DFT results

r²SCAN on HSE06 geometries gives C on O's site next to F on O's site in monoclinic HfO2 (space group P21/c) (charge +2, spin 1/2, on the O site with 3 Hf at a mean 2.08 Å and the O site with 3 Hf at a mean 2.08 Å, about C1 symmetry, nucleus: Hf with 5 O at 2.09 to 2.16 Å, 1 C at 2.20 Å and 1 F at 2.25 Å, 2.2 Å from the atom with the most spin) (remark: the isotropic part lacks core polarization) an isotropic ¹⁷⁷Hf hyperfine coupling a of -1.75 MHz and an axial ¹⁷⁷Hf hyperfine coupling b (A∥ = a + 2b) of 4.07 MHz.